r2SCAN+rVV10 run on CsTeSe [#8] finished: net magnetic moment μ = 0.00 μ_B/atom
r2SCAN+rVV10 run on Tl₂SrCl₄ [#139] finished: net magnetic moment μ = 0.00 μ_B/atom